Calculated properties

crystal  symmetry  system  functional  remark  result
a-InGaZnO (In:Ga:Zn = 1:2:1) with one O atom replaced by N  -  mean across sites  DD-PBE0  a learned potential made the glass; not checked against measurements, and a related check on crystals missed; a single hole may be bound too weakly  effective correlation energy U 0.13 eV
aqueous cleavage of the Si-O bond of Si(CH2SiH3)(OH)2-OSiH3 (a cluster model of a low-k film or a silane's monolayer) by HF  -  3 additional explicit waters, etchant concentration 1 mol/L, associative mechanism, alternative to the lowest-energy path located  PBE0-D3(BJ)/SMD//B3LYP-D4  this method missed its lab check  Gibbs energy barrier at 25 °C (largest rise from the reactants or any minimum reached first) 69.2 kJ/mol
fragmentation of gaseous LaF3⁺ to LaF2⁺ and a neutral F atom  -  -  ωB97M-V//ωB97X-D3(BJ)  not checked against measurements  dissociation energy at 0 K 0.62 eV
clean (111) surface of copper  -  surface Cu atom (bonded to 9 Cu, and to I of the adsorbate; level with the adsorbate-free surface's top heavy atom; one of 9 alike) beside reacted SiI4 (split into ISi (on Cu) and 3 × I (on Cu)), coverage 1.14 × 10¹⁴ cm⁻²  RPBE ΔSCF on r2SCAN+rVV10 geometries  its lab check passed, but had no case like this; other products may be lower  core-level Cu 2p3/2 binding energy (from the Fermi level, calibrated to one measured line) 932.70 eV; core-level Cu 2p3/2 binding-energy shift (relative to the substrate's own line) -0.11 eV
5-coordinated surface site of ScF3 (100)  -  reaction Sc* + 3 F* + 2 SiCl4(g) → Sc vacancy + ScFCl2(g) + 2 SiFCl3(g) at a top Sc atom (originally bonded to 5 F), in-plane supercell area: 1.62 nm2  HSE06-D3(BJ)//r2SCAN+rVV10  r2SCAN+rVV10 missed its lab check on which materials etch; the vacancy's form may be peculiar to r2SCAN+rVV10  overall reaction energy per atom removed 5.09 eV
clean Si(100)-p(2×2) with buckled dimers  -  Cl atom (bonded to Ga) of intact adsorbed GaCl3, coverage 0.85 × 10¹⁴ cm⁻²  PBEsol ΔSCF on r2SCAN+rVV10 geometries  its lab check passed, but had no case like this; partly dissociated, with a bond stretched by over 18%; at best metastable, as a reacted form is lower  core-level Cl 2p3/2 binding energy (from the vacuum level of the adsorbate-free surface, calibrated to one measured line) 204.00 eV
OH-terminated α-cristobalite SiO2(101) bearing 4.9 single Si–OH groups per square nanometer  -  C atom (in C7H15N2, which has no bond to the surface; bonded to N and 2 C; one of 2 alike) of reacted N,N'-dimethyl-2,4-pentanediimine (enamine) (turned into C7H15N2 (with H from the slab, with no bond to the surface)), coverage 0.61 × 10¹⁴ cm⁻²  r2SCAN ΔSCF on r2SCAN+rVV10 geometries  not checked against measurements; other products may be lower  core-level C 1s binding-energy shift (relative to C bonded to N and 2 C in gaseous Hnacnac, 1.34, 1.38 and 1.50 Å from its heavy neighbours) 1.26 eV; initial-state part of the C 1s shift (relative to C bonded to N and 2 C in gaseous Hnacnac, 1.34, 1.38 and 1.50 Å from its heavy neighbours) 1.88 eV; final-state (screening) part of the C 1s shift (relative to C bonded to N and 2 C in gaseous Hnacnac, 1.34, 1.38 and 1.50 Å from its heavy neighbours) -0.62 eV
Hf-substituted perovskite SrTiO3 (6 Hf on Ti sites per 8 formula units)  -  one SQS supercell relaxed to zero stress, P21 symmetry, pseudocubic a ≤ b ≤ c  DFT-PBEsol  the same calculation in PBEsol on the r2SCAN+rVV10 structure missed its lab check  optical permittivity along a 4.78; optical permittivity along b 4.80; optical permittivity along c 4.65
InGaZnO4 in the amorphous phase  -  Zn atom (neighbours O at 1.95, 1.95, 1.98 and 2.02 Å; nearest metal In at 2.97 Å; 3.88 Å from the defect) at interstitial H (charge +1; as a hydroxyl; nearest metals Zn at 2.3 Å, Zn at 2.6 Å, Zn at 2.6 Å, Zn at 2.7 Å and Ga at 2.8 Å)  HSE06 ΔSCF on r2SCAN geometries  not checked against measurements; a learned potential made the glass; without the cell's charged background, about 0.2 eV higher per unit of positive charge  core-level Zn 2p binding-energy shift (relative to its element's mean in the defect-free film) 0.20 eV
the reaction N2H4* → NH2NH* + H* on Mo(110) precovered with 8.0 O per nm²  -  1.12 nm² cell  harmonic transition-state theory on r2SCAN+rVV10//rev-vdW-DF2  the same calculation in rev-vdW-DF2 missed its lab check on clean surfaces' barriers; the barrier may be too high, as the path starts above the reactants' lowest state  log10 of the forward rate constant in s⁻¹ (200 °C) 2.8; log10 of the forward rate constant in s⁻¹ (300 °C) 4.5; log10 of the forward rate constant in s⁻¹ (400 °C) 5.6; log10 of the backward rate constant in s⁻¹ (300 °C, per site at unit coverages) -3.5
CoSi2  Fm-3m  magnesium interstitial  PBEsol on r2SCAN geometries  not checked against measurements  solution energy (against bulk Mg) 1.39 eV
atomic H adsorbed on Si-terminated Mo3Si(110)  -  -  optB88-vdW//rev-vdW-DF2  the same calculation in rev-vdW-DF2 missed its lab check  formation energy (against H2(g)) -0.02 eV